DFT results

SnGeO4 in Cmmm, orthorhombic, Al-on-Sn substitution (AlSn), x_Al = 25% by r2SCAN0 (remark: doubtful: the moment doesn't fit the electron count, so bands are partly filled on this k-mesh) -> theoretical largest energy gap near the Fermi level 3.302 eV, theoretical HOMO-LUMO energy gap ΔEHL 0.000 eV, total spin magnetic moment of the cell 0.750 μ_B, maximum atom-resolved spin moment 0.169 μ_B
CuInBrI3 in P1, triclinic, Se-on-I substitution (SeI) (site 3 of 3), sublattice concentration 1/15 by DD-RSH-CAM (remark: doubtful) -> theoretical largest energy gap near the Fermi level 3.901 eV
CdI3 in C2, monoclinic, Se-on-I substitution (SeI) (site 2 of 4), sublattice concentration 1/36 by DFT (r2SCAN) -> theoretical largest energy gap near the Fermi level 0.998 eV, theoretical HOMO-LUMO energy gap ΔEHL 0.650 eV
NaTl3Br4 in Cmmm, neutral Tl vacancy (site 2 of 2), 32-atom cell by hybrid DFT (HSE06) (remark: doubtful: the k-mesh, or the interpolation on it, may be too coarse) -> theoretical largest energy gap near the Fermi level 2.940 eV